First-principles data

Crystal & Space group & System & Functional & Remark & Surface energy [J/m²] \\
\hline
Ni3In4 & C2/m & (0 0 1) slab, film 9.8 angstroms in thickness & BLYP & doubtful: it includes the strain energy of another functional's geometry & 0.55 \\
Rh2Pd & I4/mmm & (1 0 0) slab, film 8.1 angstroms in thickness & r²SCAN & - & 2.28 \\
YAlSi & P-62m & (10-10) slab, film 12.1 angstroms in thickness & r²SCAN & - & 1.25 \\
Pd3CuIn2 & P4/mmm & (1 0 1) slab, film 9.2 angstroms in thickness & PET-OMat-S (machine-learned potential) & - & 1.22 \\
UCuBi2 & P4/nmm & (1 0 0) slab, film 6.8 angstroms in thickness & r²SCAN & not the ground state; doubtful: it includes the strain energy of another functional's geometry & 0.59 \\
CoGeO3 & C2/c & (0 0 1) slab, film 9.9 angstroms in thickness & PET-OMat-S (machine-learned potential) & - & 1.05 \\
Mn2Rh3Ge & P-3m1 & (11-20) slab, film 4.2 angstroms in thickness & HSE06 & doubtful: it includes the strain energy of another functional's geometry & 1.80 \\
Cu8Ge & I4/mmm & (1 0 0) slab, film 15.3 angstroms in thickness & r²SCAN & - & 1.61 \\
GeTe2 & I-42d & (1 1 0) slab, film 16.4 angstroms in thickness & r²SCAN & doubtful: it includes the strain energy of another functional's geometry & 0.41 \\
α2-Ti3Al & - & (10-10) slab, film 9.9 angstroms in thickness & LAK & doubtful: it includes the strain energy of another functional's geometry & 2.22 \\
NbNiSi & P4/nmm & (1 0 0) slab, film 3.5 angstroms in thickness & LDA & doubtful: it includes the strain energy of another functional's geometry & 2.87 \\
Th2Ge & I4/mcm & (1 0 1) slab, film 6.9 angstroms in thickness & HSE06 & doubtful: it includes the strain energy of another functional's geometry & 1.40 \\
InSnI3 & C2/m & (1 1 0) slab, film 8.6 angstroms in thickness & HSE06 & - & 0.08 \\
TaSn2 & P6_222 & (0001) slab, film 4.9 angstroms in thickness & optPBE-vdW & doubtful: it includes the strain energy of another functional's geometry & 1.07 \\
MgAl2GeO6 & C2/c & (1 1 0) slab, film 12.5 angstroms in thickness & LDA & doubtful: it includes the strain energy of another functional's geometry & 1.15 \\
CsGaP & Immm & (1 0 0) slab, film 3.8 angstroms in thickness & HSE06 & doubtful: it includes the strain energy of another functional's geometry & 0.46 \\
V4NiGa & Cmmm & (010) surface, 6.2 Å film & HSE12 & doubtful: it includes the strain energy of another functional's geometry & 3.87 \\
Hf4C2AsS & P-6m2 & (11-20) slab, film 5.0 angstroms in thickness & HSE06 & doubtful: it includes the strain energy of another functional's geometry & 2.41 \\
B19 TiPt & - & (1 1 0) slab, film 7.1 angstroms in thickness & PBEsol & - & 2.12 \\
Sr4PbS5 & I4/m & (1 1 0) slab, film 6.7 angstroms in thickness & r²SCAN & - & 0.74 \\
Ga6Sn & P4/nbm & (1 0 1) slab, film 7.1 angstroms in thickness & PBEsol & - & 0.61 \\
RbBi2Br7 & P-1 & (1 1 0) slab, film 12.7 angstroms in thickness & HSE06 & doubtful: it includes the strain energy of another functional's geometry & 0.13 \\
Fr2NaAsBr6 & Fm-3m & (1 1 0) slab, film 15.6 angstroms in thickness & GAM & doubtful: it includes the strain energy of another functional's geometry & 0.12 \\
La3PSe2 & Immm & (0 0 1) slab, film 6.4 angstroms in thickness & LDA & doubtful: it includes the strain energy of another functional's geometry & 0.94 \\